DFT results

formula & case & method & remark & ⁷¹Ga C_Q [MHz] & η$_Q$ \\
\hline
InGaZnO$_4$ with an amorphous structure & Ga atom (bonded to 4 O at 1.83 to 1.86 Å) (the lower in coupling of 2 such), no defects, quench #8 & r2SCAN & such values missed their lab check; a learned potential made the glass & 11.8 & 0.30 \\